Task: estimate the LAK with a full core hole on r²SCAN geometries result for an O atom (neighbours Ga at 1.85 Å (which has 3 O), Zn at 1.94 Å (4 O), In at 2.12 Å (6 O); 2.89 Å from the defect) at an O vacancy (charge 0; the missing O was bonded to 1 In, 1 Ga and 1 Zn; nearest metals Ga at 1.6 Å, In at 1.8 Å, Zn at 1.9 Å, Zn at 3.1 Å and Zn at 3.1 Å) in amorphous InGaZnO4 of low density (5.53 g/cm³) (1 eV broadening, energy scale calibrated to ZnO's measured peak) (remark: not checked against measurements; a learned potential made the glass; includes a lasting rearrangement of the glass).
Answer: σ_peak (O K-edge absorption, 1st of 4 peaks) 0.74 Mb, O K-edge XANES peak height (absolute cross section, 2nd of 4 peaks) 0.84 Mb, maximum cross-section of the 3rd of 4 peaks in the O K-edge absorption spectrum 0.67 Mb and O K-edge NEXAFS peak height (absolute cross section, 4th of 4 peaks) 0.38 Mb